DFT results

RPBE//r2SCAN+rVV10 predicts that the reaction ZrCl4 → ZrCl3* + Cl* (dissociative adsorption) on bare α-quartz SiO2(0001), closed by siloxane bridges (1.44 nm² cell) (remark: not checked against measurements) has an adsorption energy before reaction (negative if bound) of 0.25 eV and a reaction energy (from the separated reactants to the product, at the best site found) of 4.76 eV.

DD-r2SCAN gives substitutional tantalum on the hafnium site next to a hydrogen interstitial defect in baddeleyite-type hafnium oxide (most stable geometry for each charge state) (remark: the supercell may bias an open shell's anisotropy; not checked against measurements) a slope of the formation energy with tensile biaxial strain in the (001) plane (charge -1, Fermi level at the valence band top) of -83 meV/% and a slope of the formation energy with tensile strain under uniaxial stress along [100] (charge -1, Fermi level at the valence band top) of -68 meV/%.